Simulation summary

Compound & Symmetry & System & Functional & Remark & Result & lab value \\
\hline
NbWSi$_4$(001) surface & #141 & 16.0 Å thick & PET-MAD-S 1.6 (machine-learned potential) & - & surface energy 2.06 J/m² & - \\
CoRh(100) surface & #59 & 9.1 Å thick & optB88-vdW & doubtful: it includes the strain energy of another functional's geometry & surface energy 2.77 J/m² & - \\
GeSb$_2$Te$_4$ & #160 & - & rev-vdW-DF2 & - & unit-cell edge length a 4.282 Å; cell length c 41.19 Å & - \\
InN & F-43m & - & PBE & - & unit-cell edge length a 5.053 Å & a = 4.98 Å (3C, 298 K) \\
MoWTaP$_3$ & #38 & - & PBEsol & - & bulk elastic modulus 236 GPa & - \\
TaSiAs & P4/nmm & (100) surface, 10.4 Å film & PBEsol & - & workfunction 4.54 eV & - \\
GaInCu$_2$O$_4$ & #164 & - & PBE & - & calculated largest gap near E$_F$ 0.493 eV; calculated HOMO-LUMO energy gap ΔE$_{HL}$ 0.493 eV & - \\
CrAlO2Cl2 & Pmm2 & - & r2SCAN+rVV10 & - & calculated band-gap energy 1.98 eV & - \\
211 MAX phase Nb$_2$CAl & - & neutral aluminum-site vacancy, 32-site supercell, all Δμ = 0 relative to the elemental phases & r2SCAN+SOC & doubtful: it includes the strain energy of another functional's geometry & defect formation enthalpy ΔH$_f$ 3.34 eV & - \\
ordered Mg$_{0.5}$Zn$_{0.5}$Br$_2$ & #12 & 2D slab, 1-layer & PET-OMAD-S+D3(BJ) (machine-learned potential) & - & ΔH$_f$ -1.33 eV/atom & - \\
ordered Si$_{0.5}$Sn$_{0.5}$ & #44 & neutral tin-site vacancy (site 3 of 3), 30-atom cell, Si-rich growth conditions & PET-OMAD-S (machine-learned potential) & - & defect formation enthalpy ΔH$_f$ 1.69 eV & - \\
tetragonal rutile VO$_2$(001) surface & - & 8.2 Å thick & LDA & - & workfunction 5.02 eV & VO2 (P21/c): work function = 4.81 eV \\
TaNbC2 & R-3m & (10-10) surface, 4.6 Å film & vdW-DF-cx & - & workfunction 4.25 eV & - \\
ordered Al0.75Ga0.25Te0.25Se0.25S0.5 & P1 & - & LDA & - & ΔH$_f$ -0.64 eV/atom & - \\
CaNa$_4$CS & #187 & - & PBEsol & - & unit-cell edge length a 4.492 Å; cell length c 8.615 Å & - \\
NiCo$_2$Si$_6$ & #164 & - & PBE & doubtful: it includes the strain energy of another functional's geometry & ΔH$_f$ -0.38 eV/atom & - \\
LuF$_3$(10$\bar{1}$0) surface & #164 & 13.4 Å thick & PBE & - & calculated band-gap energy 6.88 eV & - \\
AlN & F-43m & (110) surface, 4.6 Å film & PET-OMat-S (machine-learned potential) & - & surface energy 2.35 J/m² & - \\
ZnSiO$_3$(100) surface & #12 & 17.8 Å thick & PBE & - & surface energy 1.57 J/m² & - \\
ThBaBr$_6$ & #51 & neutral copper interstitial defect, 32-site supercell, all Δμ = 0 relative to the elemental phases & rVV10 & doubtful: this method may have relaxed the cell to another structure than the given one & defect formation enthalpy ΔH$_f$ 2.03 eV & - \\
Al$_3$Th & #194 & - & PBEsol & - & electronic density of states near the Fermi level (within about 0.4 eV) 0.511 states/eV per atom; arithmetic mean of the Voigt and Reuss shear moduli 43.95 GPa; Hill-averaged Young's modulus 113.5 GPa; elastic stiffness constant C$_{11}$ 127.3 GPa; elastic stiffness constant C$_{12}$ 77.16 GPa; elastic stiffness constant C$_{13}$ 62.64 GPa & - \\
AgYMg(10$\bar{1}$0) surface & #189 & 13.1 Å thick & r²SCAN & - & workfunction 3.20 eV & - \\
NiCo$_3$MoV & #5 & - & PET-OMat-S (machine-learned potential) & - & arithmetic mean of the Voigt and Reuss shear moduli 84.62 GPa; Hill-averaged Young's modulus 223.8 GPa; highest Γ-point phonon frequency of the simulation cell 286.8 1/cm; E$_{mix}$ (ref. VMoNi$_4$ and VMoCo$_4$, both C2/m) 6.254 meV atom⁻¹; Poisson's ratio from the Hill-averaged bulk and shear moduli 0.323; polycrystalline longitudinal elastic wave velocity v$_l$ 5.994 km/s & - \\
ordered Hf$_{0.75}$Zr$_{0.25}$O$_2$ & #121 & - & PBE & - & calculated largest gap near E$_F$ 4.502 eV; calculated HOMO-LUMO energy gap ΔE$_{HL}$ 4.502 eV & - \\